Simulation summary

Calculations on free holes in Zn3Mo2O9 (#11) with r2SCAN + SOC yield a thermopower at 300 K for a doping level of 1e+18 cm⁻³ of 634 μV/K, a thermopower at 300 K for a doping level of 1e+19 cm⁻³ of 436 μV/K, a thermopower at 300 K for a doping level of 1e+20 cm⁻³ of 242 μV/K and a thermopower at 300 K for a doping level of 1e+21 cm⁻³ of 72 μV/K.
Calculations on holes in HgAl2S4 (I-4) with r2SCAN + SOC yield a thermopower at 300 K for a doping level of 1e+18 cm⁻³ of 746 μV/K, a thermopower at 300 K for a doping level of 1e+19 cm⁻³ of 548 μV/K, a thermopower at 300 K for a doping level of 1e+20 cm⁻³ of 352 μV/K and a thermopower at 300 K for a doping level of 1e+21 cm⁻³ of 172 μV/K.
With r2SCAN + SOC, we obtain for holes in BaPt(SO4)2 (C2/m) (remark: The holes are so heavy that they may hop rather than move in bands, which the calculation assumes) a thermopower at 300 K for a doping level of 1e+18 cm⁻³ of 743 μV/K, a thermopower at 300 K for a doping level of 1e+19 cm⁻³ of 544 μV/K, a thermopower at 300 K for a doping level of 1e+20 cm⁻³ of 346 μV/K and a thermopower at 300 K for a doping level of 1e+21 cm⁻³ of 146 μV/K.
With r2SCAN + SOC, we obtain for free holes in TaMoN (#129) (remark: The undoped crystal's own electrons and holes change the coefficient by 10 μV/K or more up to 10²¹ per cm³ at 300 K, up to 10²¹ at 600 K and up to 10²¹ at 900 K, and the second set's often at heavier doping and lower temperature too. Those values hang on the overlap, and on giving electrons and holes the same relaxation time. r2SCAN can close a real gap. HSE06 gives these bands no gap) a thermopower at 300 K for a doping level of 1e+18 cm⁻³ of 1 μV/K, a thermopower at 300 K for a doping level of 1e+19 cm⁻³ of 1 μV/K, a thermopower at 300 K for a doping level of 1e+20 cm⁻³ of 1 μV/K and a thermopower at 300 K for a doping level of 1e+21 cm⁻³ of 0 μV/K.